Ti3Al (P63/mmc), +3.6% shear strain between [1-100] and [0001]
functional: r2SCAN+rVV10
E_strain: 4.585 meV atom⁻¹
shear component of the stress tensor: 2.475 GPa

Pb₄Sn₃S₆Se (Cm), -1% uniaxial strain along [010]
functional: SG4
E_strain: 0.491 meV atom⁻¹
axial stress under uniaxial loading (tensile positive): -0.603 GPa

MnFeCo3Ni3 (Cccm), -2% biaxial strain in the (001) plane
functional: MACE-MPA-0 (machine-learned potential)
E_strain: 7.555 meV atom⁻¹
⟨σ∥⟩ (tension positive): -5.739 GPa

CuV3O8 (C2/m), -1% biaxial strain in the (010) plane
functional: DFT-r2SCAN
remark: doubtful
E_strain: 12.58 meV atom⁻¹